DFT results

r2SCAN predicts that CaCu5-type YFe5 has an energy above the lowest-energy combination of other phases of 21 meV/atom and an electronic DOS g(EF) of 0.81 per eV per atom.